DFT results

YIrAl4Si2 (P4/mmm), Mössbauer hyperfine parameters of 193Ir; r2SCAN; Ir quadrupole splitting: 1.92 mm/s; main component V_zz of the EFG tensor at Ir: 12.5 ×10²¹ V/m²; electric field gradient asymmetry η at the iridium nucleus: 0.00
HfNi15 (P4/mmm); r²SCAN with spin–orbit coupling; magnetocrystalline anisotropy K: 0.16 MJ/m³; magnetocrystalline anisotropy energy: 0.013 meV per magnetic atom; μ₀H_K: 0.67 T; dimensionless magnetic hardness (κ): 0.74; theoretical limit of the magnetic energy product (BH)_max: 75 kJ/m³